Computed values

crystal, symmetry, system, method, remark, formation enthalpy [eV]
PtRh2V, Ama2, "neutral Vac_Rh (next to 2 Pt, 6 Rh and 4 V), 32-atom cell, from the pure elements", vdW-DF3-opt2, doubtful: it includes the strain energy of another functional's geometry, 2.26
Cu4RhTa, F-43m, "neutral H_i, 24-atom cell, from the pure elements", DFT-PBEsol, -, 0.22
Pd3Pb2Te2, Pmmn, "neutral Pd vacancy (10-fold site), 28-atom cell, from the pure elements", DFT-r2SCAN, -, 0.77
PdNb2Zr2, I4/mmm, "neutral V_Zr, 25-atom cell, from the pure elements", rSCAN, doubtful: it includes the strain energy of another functional's geometry, 2.99
Sc8CS4, R-3m, "neutral V_S (site 2 of 2), 26-atom cell, from the pure elements", DFT-r2SCAN, -, 4.96
Ca3As2P, P-62m, "neutral P vacancy, 36-atom cell, from the pure elements", PET-OMat-S (machine-learned potential), -, 1.77
SiO2, P1, "neutral V_O (site 7 of 8), 24-atom cell, Si-rich", DFT-HSE06, doubtful: it includes the strain energy of another functional's geometry, 1.61
Rh2Yb, Fd-3m, "neutral V_Yb, 24-atom cell, Yb-rich", SevenNet-l3i5 (machine-learned potential), -, 3.24
Cs2ZrCl6, Fm-3m, "neutral Zr vacancy, 36-atom cell, from the pure elements", DFT-PBEsol, -, 12.10
Sn4AuK3, Pmmn, "neutral V_Sn (site 2 of 2), 32-atom cell, from the pure elements", MACE-MPA-0+D3(BJ) (machine-learned potential), doubtful: it relaxed to a cell whose proportions differ from the given one's by over 8%, 1.13
AlTi2BaO6, Cm, "neutral V_Ti (6-fold site), 30-atom cell, from the pure elements", DFT-HSE06, doubtful: it includes the strain energy of another functional's geometry, 5.47
AuBa2P, R-3m, "neutral Ba_i, 28-atom cell, from the pure elements", DFT-PBEsol, doubtful, 0.05
ZrRuFeSn, F-43m, "neutral Fe-on-Sn antisite, 32-atom cell, from the pure elements", MS0, doubtful: it includes the strain energy of another functional's geometry, 2.17
Zr3NbAl2C2, P3m1, "neutral Zr-on-Nb antisite, 32-atom cell, from the pure elements", DFT (LDA), doubtful: it includes the strain energy of another functional's geometry, -0.59
Cd3S2Te, P63mc, "neutral Cd-on-Te antisite, 48-atom cell, from the pure elements", WC, doubtful: it includes the strain energy of another functional's geometry, 2.57
Sr2LaTaO6, P21/c, "neutral O vacancy (site 1 of 3), 40-atom cell, from the pure elements", DFT-r2SCAN, -, 6.92
BiCuBaAs, P4/nmm, "neutral V_Bi, 32-atom cell, from the pure elements", DFT-r2SCAN, doubtful, 0.59
Nb2Ta6CN3, P2/m, "neutral V_Ta (site 2 of 3), 24-atom cell, from the pure elements", MS1, doubtful: it includes the strain energy of another functional's geometry, 2.58
Pb2NiPtO6, R3, "neutral V_Pt, 40-atom cell, from the pure elements", DFT-PBEsol, not the ground state; doubtful, 0.47
VZr4C2N3, Imm2, "neutral Vac_Zr (site 4 of 4), 30-atom cell, from the pure elements", DFT-HSE06, doubtful: it includes the strain energy of another functional's geometry, 3.44
Mg15Sb, P-6m2, "neutral V_Mg (site 5 of 5), 48-atom cell, Sb-rich", DFT-HSE06, doubtful: it includes the strain energy of another functional's geometry, 0.67
Sc2IrInO8, Cmmm, "neutral Li interstitial, 24-atom cell, from the pure elements", DFT-HSE06, doubtful: it includes the strain energy of another functional's geometry, -3.42
Ga3PdCa3Ge2, P31m, "neutral Pd_Ge, 54-atom cell, from the pure elements", DFT-PBEsol, -, -0.21
Mo4S7Te, Cm, "neutral V_S (site 6 of 7), 24-atom cell, from the pure elements", HSE06+D3(BJ), doubtful: it includes the strain energy of another functional's geometry, 3.69
Sn3InCuAu, P3m1, "neutral V_In (next to 1 Au, 1 Cu and 6 Sn), 36-atom cell, from the pure elements", DFT-r2SCAN, -, 0.27
AlPu3, P4mm, "neutral V_Pu (4-fold site), 32-atom cell, Al-rich", SOGGA, doubtful: it includes the strain energy of another functional's geometry, 1.79
MgCaBaTe3, Cmcm, "neutral Ca_Mg, 36-atom cell, from the pure elements", DFT-r2SCAN, -, -0.66
AuNi2Pd9, P4/mmm, "neutral Pd_Au, 48-atom cell, from the pure elements", DFT-PBEsol, -, 0.17
G-phase Al16Co7Ti6, -, "neutral Co_Ti, 29-atom cell, from the pure elements", DFT (LDA), doubtful: it includes the strain energy of another functional's geometry, 0.39
Sc4CNO2, I4/mmm, "neutral O vacancy, 40-atom cell, from the pure elements", DFT (LDA), doubtful: it includes the strain energy of another functional's geometry, 7.22
BiBa5As2, I4/mcm, "neutral V_Bi, 32-atom cell, from the pure elements", SCAN+rVV10, doubtful: it includes the strain energy of another functional's geometry, 3.54
HfCuAl2, P4/mmm, "neutral Hf vacancy, 32-atom cell, from the pure elements", r2SCAN+SOC, doubtful: it includes the strain energy of another functional's geometry, 2.65